Calculated properties

According to rev-vdW-DF2, Pb incorporated on the Nb sublattice in Nb3ZrMg4N8 [R-3m, #166] (1 of 6 replaced) (remark: doubtful: it includes the strain energy of another functional's geometry) has a substitution energy of 6.47 eV.
At the PBEsol level, Nb4Ta5Zr (101) [P4/mmm, #123] (9.7 Å thick film) shows an E_surf of 2.51 J/m2.
At the LDA level, the (100) surface of CaNiSi3 [I4mm] (6.1 Å film) shows a workfunction of 4.03 eV.
At the r2SCAN level, Li incorporated on the Ti sublattice in L12 Co3Ti (1 of 8 replaced) (remark: doubtful) shows a density of states within about 0.4 eV of the Fermi energy of 0.701 states/eV per atom, a DOS spin polarization near E_F of -86.96 %, a total magnetization of the cell of 25.04 μB and a largest on-site spin moment of 1.476 μB.
At the MS-B86bl level, a (10-10)-oriented film of AuYbSb (about 8 Å thick, with silver in place of the outermost gold) shows a workfunction of 3.97 eV.
According to r2SCAN, the (100) surface of V3PtN [C2/m] (13.2 Å film) has a computed energy band gap of 0.00 eV.
At the PET-MAD-S 1.6 (machine-learned potential) level, AlInPt4Y2 (10-10) [P-3m1, #164] (11.5 Å thick film) shows an E_surf of 1.77 J/m2.
At the PET-MAD-S 1.6 (machine-learned potential) level, InZnY2 (110) [P4/mmm, #123] (7.6 Å thick film) shows an E_surf of 1.10 J/m2.
According to PBEsol, MnPt7Ge2Bi2 [I4/mmm, #139] has a density of states within about 0.4 eV of the Fermi energy of 0.544 states/eV per atom, a DOS spin polarization near E_F of 17.52 % and a largest on-site spin moment of 3.548 μB.
According to PBEsol+SOC, USi (010) [Pnma, #62] (3.5 Å thick film) has a net magnetic moment μ of 1.29 μB/atom.
According to PBEsol, the (100) surface of FeCoPt [Imm2] (5.3 Å film) has a computed energy band gap of 0.00 eV.
At the HSE06 level, Mo incorporated on the Sb sublattice (3-fold site) in Sb2AsS2 [C2/m, #12] (1 of 12 replaced) (remark: doubtful: it includes the strain energy of another functional's geometry) shows a substitution energy of 1.15 eV.
According to r2SCAN, Ti incorporated on the Sc sublattice (next to 4 Pt and 4 Rh) in PtRh2Sc3 [P4/mmm, #123] (x_Ti = 8.33%) has a mean dopant-site bond length (CN = 8) of 2.729 Å and a relative change in volume per atom of -0.903 %.
According to HSE06, vanadium incorporated on the Hf sublattice (next to 5 Hf, 4 Rh and 4 Zr) in ordered Hf1.5Zr0.5Rh [P4mm, #99] (1 of 12 replaced) has a density of states within about 0.4 eV of the Fermi energy of 0.528 states/eV per atom.
At the WC level, Mo6Ta (11-20) [R-3, #148] (17.6 Å thick film) shows a computed energy band gap of 0.00 eV.
According to r2SCAN, Ba4SbI5 (100) [C2/m, #12] (10.1 Å thick film) has a mean nearest-neighbor separation of 3.445 Å, a slab thickness between the outermost nuclei of 7.181 Å and a minimum atomic pair distance r_min of 3.354 Å.
At the HSE06 level, a neutral Sb vacancy (site 1 of 3) in In5SnSb3Te [P1] (30-atom cell) shows a computed maximum bandgap in the neighbourhood of the Fermi energy of 0.314 eV and a computed electronic gap between occupied and empty levels of 0.000 eV.
According to r2SCAN, Te incorporated on the As sublattice (site 2 of 4) in ordered AlAs0.8Sb0.2 [Cm, #8] (1 of 20 replaced) has a lattice parameter a of 13.58 Å, a b-axis lattice constant of 4.095 Å, a unit cell dimension c of 10.04 Å, a mean dopant-site bond length (CN = 4) of 2.721 Å and a relative change in volume per atom of 0.824 %.
According to HSE06, a neutral P antisite on the Si site (site 1 of 2) in PdSi3P4 [I-42m, #121] (32-site supercell) has a computed maximum bandgap in the neighbourhood of the Fermi energy of 0.790 eV and a computed electronic gap between occupied and empty levels of 0.000 eV.
According to MVS, Hf2YN3 [P-3m1, #164] has a density of states within about 0.2 eV of the Fermi energy of 0.233 states/eV per atom.
According to HSE06, CuLi5O4 (100) [C2/m, #12] (6.7 Å thick film) has an E_surf of 1.53 J/m2.
According to HISS+SOC, the (110) surface of Sr2V2O7 [C2/m] (17.6 Å film) has an ionization potential (IP) of 7.94 eV.
At the PBEsol level, the neutral Ga vacancy in GaAuCa2 [Fm-3m, #225] (relative to the pure elements, supercell of 32 atoms) shows a formation enthalpy of 0.59 eV.
According to PBEsol, the (100) surface of Pd8AgTe2 [C2/m] (13.8 Å film) has an E_surf of 0.82 J/m2.